Calculated properties

formula & system & theory & remark & result \\
\hline
wet-etch step in which aqueous F⁻ breaks the Si-H bond on silicon (modeled as the cluster SiH(SiH$_3$)$_2$-H) & 4 additional explicit water molecules, 1 M etchant, associative mechanism & ωB97M-V/C-PCM//B3LYP-D4 & this method missed its lab check & ΔG$_{RC}$ relative to isolated reactants (T = 25 °C) 38.1 kJ/mol; Gibbs free energy of the first transition state (Si-F bond formation) relative to the separated reactants at 25 °C 68.5 kJ/mol; G$_{rel}$ of the intermediate (adduct, 25 °C, separated reactants as reference) 49.5 kJ/mol; G(TS2) − G(separated reactants) for the Si–H bond-breaking and H-transfer step at 25 °C 110.2 kJ/mol; relative free energy of the product complex (PC) at 25 °C, with the sum of the isolated reactants set to zero -13.9 kJ/mol \\
HF$_2$⁻-induced Si–Si cleavage of Si(OH)$_3$-SiH$_3$ in water (cluster model for Si) & 4 additional explicit water molecules, 1 M etchant, associative mechanism & PBE0-D3(BJ)/SMD//B3LYP-D4 & this method missed its lab check & ΔG$_{RC}$ relative to isolated reactants (T = 25 °C) 1.7 kJ/mol; Gibbs free energy of the first transition state (Si-F bond formation) relative to the separated reactants at 25 °C 45.4 kJ/mol; G$_{rel}$ of the intermediate (adduct, 25 °C, separated reactants as reference) 26.0 kJ/mol; ΔG(TS2) vs. separated reactants (Si–Si cleavage, 3 H transfers, 25 °C) 50.7 kJ/mol; relative free energy of the product complex (PC) at 25 °C, with the sum of the isolated reactants set to zero -95.8 kJ/mol \\
Al-O bond-breaking step in the wet etch of Al(OH)$_2$(H$_2$O)-OSi(OH)$_3$ (cluster model of Al silicate) by aqueous HF with H$_3$O⁺ & 3 extra explicit H2O, [preassociated etchant] = 1 M, via initial coordination of the entering group to the metal & ωB97M-V/SMD//B3LYP-D4 & this method missed its lab check; includes the metal's uptake of water; the metal may hold too few waters; forms with a further bridge, which can be much lower, were left out & ΔG$_{RC}$ relative to isolated reactants (T = 25 °C) -39.2 kJ/mol; ΔG at 25 °C from the separated reactants to the first transition state (Al–F bond formation with hydrogen transfer) -13.4 kJ/mol; free-energy difference at 25 °C (first intermediate, with the bond intact and a non-water entering group attached to the metal, minus separated reactants) -102.8 kJ/mol; TS2 free energy vs. free reactants (2 H transfers, 25 °C) -60.3 kJ/mol; relative free energy of the bond-intact second intermediate bearing a new non-aqua ligand on the metal (25 °C, sum of isolated reactants set to zero) -69.3 kJ/mol; Gibbs free energy of TS3 (Al-O bond cleavage) relative to the separated reactants at 25 °C -26.2 kJ/mol \\
the aqueous cleavage of the Si-N bond of Si(NH2)2F-NHSiH3 (a cluster model of silicon nitride) by water (helped by H2PO4⁻) & 3 further explicit waters, etchant at 1 mol/L, associative path & PBE0-D3(BJ)/SMD//B3LYP-D4 & this method missed its lab check & ΔG$_{RC}$ relative to isolated reactants (T = 25 °C) 5.3 kJ/mol; Gibbs free energy of the first transition state (Si-O bond formation) relative to the separated reactants at 25 °C 34.2 kJ/mol; Gibbs free energy of the first intermediate (adduct) relative to the separated reactants at 25 °C 15.3 kJ/mol; ΔG(IM2) relative to isolated reactants (adduct, T = 25 °C) 3.2 kJ/mol; ΔG(separated reactants → adduct IM3) at 25 °C -36.5 kJ/mol; ΔG(TS4) vs. separated reactants (H transfer, 25 °C) -34.1 kJ/mol \\
the aqueous cleavage of the Si-Si bond of Si(SiH3)F2-SiH3 (a cluster model of silicon) by NH3 & 3 further explicit waters, etchant at 1 mol/L, associative path & DLPNO-CCSD(T)/CBS//B3LYP-D4 plus ωB97M-V/SMD solvation & this method missed its lab check & ΔG$_{RC}$ relative to isolated reactants (T = 25 °C) 30.4 kJ/mol; Gibbs energy of the first transition state relative to the separated reactants (Si-N forms and Si-O forms, 25 °C) 74.0 kJ/mol; Gibbs free energy of the first intermediate (adduct) relative to the separated reactants at 25 °C 49.5 kJ/mol; ΔG‡ of TS2 (Si–Si scission, 25 °C) measured from the separated reactants 107.1 kJ/mol; relative Gibbs energy ΔG of INT2 (bond cleaved, incoming group bound to the central atom, 25 °C, separated reactants as zero) 96.5 kJ/mol; relative free energy of the product complex (PC) at 25 °C, with the sum of the isolated reactants set to zero -96.0 kJ/mol \\
the aqueous cleavage of the Si-O bond of Si(OSiH3)3-OSiH3 (a cluster model of SiO2) by HF & 3 further explicit waters, etchant at 1 mol/L, associative path & PBE0-D3(BJ)/SMD//B3LYP-D4 & this method missed its lab check & ΔG$_{RC}$ relative to isolated reactants (T = 25 °C) 34.1 kJ/mol; ΔG at 25 °C from the separated reactants to the first transition state (Si–F bond formation with hydrogen transfer) 71.8 kJ/mol; Gibbs free energy of the first intermediate (adduct) relative to the separated reactants at 25 °C 67.0 kJ/mol; ΔG(IM2) relative to isolated reactants (adduct, T = 25 °C) 57.4 kJ/mol; relative free energy of the product complex (PC) at 25 °C, with the sum of the isolated reactants set to zero 33.9 kJ/mol \\
aqueous oxidation of the Si-H bond of SiH(SiH3)2-H (a cluster model of silicon) by H2O2 with HF & 3 additional explicit water molecules, 1 M preassociated etchant, single-step oxidation & ωB97M-V/C-PCM//B3LYP-D4 & this method missed its lab check & ΔG$_{RC}$ relative to isolated reactants (T = 25 °C) 36.2 kJ/mol; relative free energy of the product complex (PC) at 25 °C, with the sum of the isolated reactants set to zero -384.5 kJ/mol \\
EDA-assisted Si–Si hydrolysis step in aqueous silicon etching (cluster model Si(SiH$_3$)$_2$(OH)-SiH$_3$) & 3 additional explicit water molecules, 1 M etchant, associative mechanism & PBE0-D3(BJ)/SMD//B3LYP-D4 & this method missed its lab check & ΔG$_{RC}$ relative to isolated reactants (T = 25 °C) -5.1 kJ/mol; ΔG at 25 °C from the separated reactants to the first transition state (Si–O bond formation with hydrogen transfer) 40.1 kJ/mol; Gibbs free energy of the first intermediate (adduct) relative to the separated reactants at 25 °C 28.9 kJ/mol; free energy of the second transition state (Si–Si bond breaking with hydrogen transfer) with respect to the isolated reactants at 25 °C 38.9 kJ/mol; relative Gibbs energy ΔG of INT2 (bond cleaved, incoming group bound to the central atom, 25 °C, separated reactants as zero) 19.9 kJ/mol; free energy of the third activated complex (H transfer) relative to the sum of the individual reactant free energies at 25 °C 25.7 kJ/mol \\
aqueous SiF$_3$-OSi(OH)$_2$F + OH⁻ reaction (Si–O cleavage, SiO$_2$ cluster model) & 3 additional explicit water molecules, 1 M etchant, associative mechanism & ωB97M-V/SMD//B3LYP-D4 & this method missed its lab check & ΔG$_{RC}$ relative to isolated reactants (T = 25 °C) -33.5 kJ/mol; Gibbs free energy of the first intermediate (adduct) relative to the separated reactants at 25 °C -37.5 kJ/mol; TS2 free energy vs. free reactants (2 H transfers, 25 °C) -37.0 kJ/mol; ΔG(IM2) relative to isolated reactants (adduct, T = 25 °C) -98.0 kJ/mol; G(TS3, Si-O forming) − G(separated reactants) at 25 °C -59.6 kJ/mol; ΔG(separated reactants → adduct IM3) at 25 °C -69.9 kJ/mol \\
cleavage of the Si–O bond in SiF$_3$-OSi(CH$_3$)$_3$ (a model cluster for a silylated oxide or low-k dielectric) by aqueous HF$_2$⁻ & 3 additional explicit water molecules, 1 M etchant, associative mechanism & r²SCAN-D4/SMD//B3LYP-D4 & this method missed its lab check & ΔG$_{RC}$ relative to isolated reactants (T = 25 °C) 26.4 kJ/mol; Gibbs free energy of the first intermediate (adduct) relative to the separated reactants at 25 °C -11.5 kJ/mol; ΔG(isolated reactants → TS2) at 25 °C (Si-F formation and 4 H transfers in TS2) 12.8 kJ/mol; ΔG(IM2) relative to isolated reactants (adduct, T = 25 °C) -31.7 kJ/mol; Gibbs free energy of TS3 (Si-O bond cleavage) relative to the separated reactants at 25 °C -7.3 kJ/mol; relative free energy of the product complex (PC) at 25 °C, with the sum of the isolated reactants set to zero -30.3 kJ/mol \\
aqueous oxidation of the Si-H bond of Si(SiH3)(NH2)(OH)-H (a cluster model of silicon with nitrogen) by H2O2 & 3 more waters included explicitly, 1 mol dm⁻³ etchant, oxidation proceeds stepwise & PBE0-D3(BJ)/SMD//B3LYP-D4 & this method missed its lab check & ΔG$_{RC}$ relative to isolated reactants (T = 25 °C) 23.2 kJ/mol; ΔG at 25 °C from the separated reactants to the first transition state (Si–O bond formation with hydrogen transfer) 50.5 kJ/mol; Gibbs free energy of the first intermediate (adduct) relative to the separated reactants at 25 °C 52.2 kJ/mol; TS2 free energy vs. free reactants (3 H transfers, 25 °C) 49.0 kJ/mol; ΔG(IM2) relative to isolated reactants (adduct, T = 25 °C) -14.3 kJ/mol; Gibbs energy of the third transition state relative to the separated reactants (H-O forms, Si-H breaks, O-O breaks and 2 H transfers, 25 °C) 54.1 kJ/mol \\
the aqueous cleavage of the Si-B bond of SiH2(OH)-BH3⁻ (a cluster model of boron-doped silicon) by F⁻ & 3 further explicit waters, etchant at 1 mol/L, direct path with no adduct & r²SCAN-D4/SMD//B3LYP-D4 & this method missed its lab check; continuum solvation is poor at so high a charge & ΔG$_{RC}$ relative to isolated reactants (T = 25 °C) 19.0 kJ/mol; Gibbs free energy change from the isolated reactants to the first transition state, which involves hydrogen transfer, at 25 °C 132.0 kJ/mol; free energy of the intermediate before bond cleavage with respect to the isolated reactants at 25 °C 64.0 kJ/mol; Gibbs energy of the second transition state relative to the separated reactants (Si-F forms and Si-B breaks, 25 °C) 80.6 kJ/mol; relative free energy of the product complex (PC) at 25 °C, with the sum of the isolated reactants set to zero -62.2 kJ/mol \\
the aqueous cleavage of the Si-N bond of Si(NH2)3-N(SiH3)2 (a cluster model of silicon nitride) by HF2⁻ with NH4⁺ & 3 further explicit waters, etchant at 1 mol/L, its parts already together, associative path & PBE0-D3(BJ)/SMD//B3LYP-D4 & this method missed its lab check & ΔG$_{RC}$ relative to isolated reactants (T = 25 °C) 3.5 kJ/mol; Gibbs free energy of the first transition state (Si-F bond formation) relative to the separated reactants at 25 °C 29.1 kJ/mol; Gibbs free energy of the first intermediate (adduct) relative to the separated reactants at 25 °C -25.2 kJ/mol; TS2 free energy vs. free reactants (2 H transfers, 25 °C) -0.1 kJ/mol; ΔG(IM2) relative to isolated reactants (adduct, T = 25 °C) -19.4 kJ/mol; G(TS3, Si-F forming) − G(separated reactants) at 25 °C 0.4 kJ/mol \\
Si-O bond scission in Si(OH)$_3$-OHf(OH)$_3$ (Hf silicate cluster model) by aqueous F⁻ & 3 additional explicit water molecules, 1 M etchant, associative mechanism & LC-ωPBE-D3(BJ)/SMD//B3LYP-D4 & this method missed its lab check; includes the metal's uptake of water; the metal may hold too few waters; forms with a further bridge, which can be much lower, were left out & ΔG$_{RC}$ relative to isolated reactants (T = 25 °C) -38.7 kJ/mol; Gibbs free energy of the first transition state (Si-F bond formation) relative to the separated reactants at 25 °C 26.4 kJ/mol; G$_{rel}$ of the intermediate (adduct, 25 °C, separated reactants as reference) -9.2 kJ/mol; Gibbs free energy of TS2 (Si–O bond cleavage) relative to the separated reactants at 25 °C 11.3 kJ/mol; relative free energy of the product complex (PC) at 25 °C, with the sum of the isolated reactants set to zero -11.6 kJ/mol \\
Si-O scission by HF with HCl (aqueous, SiO$_2$ modeled as the cluster Si(OH)F$_2$-OSiH$_3$) & 3 more waters included explicitly, 1 mol dm⁻³ etchant with its components already associated, proceeds associatively & ωB97M-V/C-PCM//B3LYP-D4 & this method missed its lab check & ΔG$_{RC}$ relative to isolated reactants (T = 25 °C) 23.6 kJ/mol; ΔG at 25 °C from the separated reactants to the first transition state (Si–F bond formation with hydrogen transfer) 53.2 kJ/mol; G$_{rel}$ of the intermediate (adduct, 25 °C, separated reactants as reference) 40.2 kJ/mol; G$_{rel}$ of transition state 2 (H transfer and Si–O bond rupture, 25 °C, zero at the isolated reactants) 44.0 kJ/mol; relative free energy of the product complex (PC) at 25 °C, with the sum of the isolated reactants set to zero 17.5 kJ/mol \\
reaction SiH$_2$(OH)-SiH$_3$ + HF (Si-Si cleavage, aqueous, Si cluster model) & 3 additional explicit water molecules, 1 M etchant, associative mechanism & LC-ωPBE-D3(BJ)/SMD//B3LYP-D4 & this method missed its lab check & ΔG$_{RC}$ relative to isolated reactants (T = 25 °C) 20.5 kJ/mol; Gibbs free energy of the first intermediate (adduct) relative to the separated reactants at 25 °C 56.4 kJ/mol; ΔG‡ of TS2 (Si–Si scission, 25 °C) measured from the separated reactants 99.1 kJ/mol; relative Gibbs energy ΔG of INT2 (bond cleaved, incoming group bound to the central atom, 25 °C, separated reactants as zero) 91.2 kJ/mol; relative free energy of the product complex (PC) at 25 °C, with the sum of the isolated reactants set to zero -90.6 kJ/mol \\